{"compound": "AuH2Na", "space_group": "R-3m", "method": "r2SCAN", "electron band mass [m_0]": 0.27}
{"compound": "MgGdSc2Pt2", "space_group": "C2/m", "method": "r2SCAN", "net spin moment [Bohr magnetons per atom]": 1.26}
{"compound": "ClCsO2", "space_group": "Cmcm", "method": "PBEsol", "remark": "without LO-TO splitting", "top zone-centre optical mode [cm^-1]": 826}
{"compound": "CoNa3O6Ti2", "space_group": "C2/m", "method": "LDA", "remark": "doubtful: it includes the strain energy of another functional's geometry", "enthalpy of mixing ΔH_mix from the R-3m end members NaCoO2 and NaTiO2 [meV per atom]": -91.14}
{"compound": "Mo3Nb2Zr", "space_group": "P4/mmm", "method": "PBEsol", "room-temperature resistivity [uOhm cm]": 10.1}
{"compound": "BaO18Pb5Sr2Ta4", "space_group": "P-6", "method": "HSE06", "E_f [eV atom⁻¹]": -2.36}
{"compound": "CsB3S5", "space_group": "P1", "method": "LDA", "calculated lowest direct bandgap [eV]": 2.399}
{"compound": "InGa2Sb3", "space_group": "C2/m", "method": "BLYP", "calculated electronic band gap [eV]": 0.00}